crystal & functional & Pt-Cl distance (reacting bond in the first reactant) [Å] & Pt-Cl Mayer bond order (reacting bond in the first reactant) & Hirshfeld charge on the Pt in the first reactant [e] & H-O distance (reacting bond in the second reactant) [Å] & H-O Mayer bond order (reacting bond in the second reactant) \\
\hline
reaction of PtCl2(CO)2 with H2O2 to form Pt(OOH)Cl(CO)2 and HCl in the gas phase & ωB97X-D3(BJ) & 2.28 & 0.81 & 0.33 & 0.97 & 0.98 \\